Calculated properties

- TiCl3(PH3)⁺ + Cl + 2e⁻ channel in electron ionization of gaseous TiCl4(PH3): r2SCAN-D4//ωB97X-D3(BJ) (remark: not checked against measurements) thermochemical threshold energy at 0 K 10.81 eV
- oxygen vacancy in 2:1:1 amorphous In-Ga-Zn oxide (In:Ga:Zn cation ratio), mean over sites, Fermi level at the conduction band minimum, against ½O2: HSE06 (remark: a learned potential made the glass; not checked against measurements) formation energy (charge +2) 2.93 eV
- aqueous cleavage of the Y-O bond of Y(OH)2(H2O)-OSi(OH)3 (a cluster model of a silicate of Y) by acid hydrolysis with H3O⁺, 3 further explicit waters, etchant at 1 mol/L, hydrolysis: ωB97M-V/SMD//B3LYP-D4 (remark: this method missed its lab check; the change with temperature is unreliable; the metal has fewer neighbors than in many solids, so may react far more easily than its film; the metal may hold too few waters; ωB97M-V's barriers on metals are below measured ones; forms with a further bridge, which can be much lower, were left out) Gibbs energy barrier at 80 °C (largest rise from the reactants or any minimum reached first) 40.2 kJ/mol, log10 of the Eyring rate per bond in s⁻¹ (80 °C, 1 mol/L of etchant) 6.9, Gibbs energy barrier at 160 °C (largest rise from the reactants or any minimum reached first) 42.2 kJ/mol, log10 of the Eyring rate per bond in s⁻¹ (160 °C, 1 mol/L of etchant) 7.9
- monoclinic HfO2 (P2_1/c, #14), Cu interstitial (Cu_i), net spin 0 μB at charge +1 and 1 μB at charge 0: HISS (remark: one charge is never the lowest (negative U); from an extrapolated curve; such barriers missed their lab check, and real ones can be far lower) classical capture barrier from the configuration-coordinate curves (electron capture at charge +1) 0.03 eV, Marcus capture barrier (electron capture at charge +1) 0.04 eV
- O-deficient site (V_O) with added N close to the a-HfO2/a-In2O3 interface, 1.3 Å into the amorphous In2O3 from interface 1: HSE06 (remark: one site in one model; a nearby site is lower; a lower state of another sort isn't counted; a lower structure may be missing; includes a wider rearrangement of the stack; not checked against measurements) binding energy (positive if bound) relative to a free N atom (charge +2 before and after) 2.09 eV
- single W-for-Ti substitution 4.2 Å under the Al-terminated (110) face of γ-phase TiAl, indices of the four-atom cell: rev-vdW-DF2 height of W above the clean surface's top atoms -4.17 Å, displacement of W from the lattice site 0.01 Å, distance from W to the nearest Ti 2.73 Å, distance from W to the nearest Al 2.82 Å, Bader charge of W -1.85 e, largest displacement of a host atom 0.07 Å
- decomposition of surface-bound CCCCC to surface CCCC and a C adatom on Si-terminated tetragonal MoSi2(112): rev-vdW-DF2 (remark: this method missed its lab check; the surface itself rearranges) activation barrier from the adsorbed reactant 1.92 eV
- the gas-phase dissociative electron attachment e⁻ + Zn(NHtBu) → Zn + NHtBu⁻: B2GP-PLYP-D3(BJ)//ωB97X-D3(BJ) (remark: not checked against measurements) thermochemical threshold energy at 0 K 0.09 eV
- gaseous WOS2, name: oxodisulfidotungsten: ωB97M-V//ωB97X-D3(BJ) (remark: not checked against measurements) vertical ionization energy 9.38 eV, adiabatic ionization energy (the cation is rearranged) 9.12 eV, vertical electron affinity 3.44 eV, adiabatic electron affinity 3.81 eV, anion vertical detachment energy 4.38 eV
- the gas-phase dissociation SiHCl3 → SiCl3 + H: B2GP-PLYP-D3(BJ)//ωB97X-D3(BJ) (remark: not checked against measurements) bond dissociation energy at 0 K 3.80 eV
- amorphous 1:3:6 indium-gallium-zinc oxide, Ga atom (bonded to 5 O; to 4 O without the defect; 2.36 Å from the defect) at an O vacancy holding two H (charge +2; as one H on metal and a hydroxyl; the missing O was bonded to 1 In, 1 Ga and 1 Zn; nearest metals Ga at 2.1 Å, Zn at 2.5 Å, In at 2.7 Å, Zn at 3.3 Å and Ga at 3.5 Å): r2SCAN (remark: not checked against measurements; a learned potential made the glass; without the cell's charged background, about 0.2 eV higher per unit of positive charge; with the core hole its sign may differ) initial-state Ga 1s binding-energy shift (relative to its element's mean in the defect-free film) 0.04 eV, initial-state Ga 1s binding-energy shift (relative to the same atom without the defect) 0.53 eV
- quartz (O2Si) (P3_221, #154), S on the O site (S_O), in its lowest form at each charge: HSE06 (remark: the supercell may bias an open shell's anisotropy; not checked against measurements) slope of the formation energy with tensile biaxial strain in the (001) plane (charge +1, Fermi level at the valence band top) -39 meV/%, slope of the formation energy with tensile strain under uniaxial stress along [100] (charge +1, Fermi level at the valence band top, minimum over orientations) -43 meV/%, slope of the formation energy with tensile strain under uniaxial stress along [100] (charge +1, Fermi level at the valence band top, maximum over orientations) -2 meV/%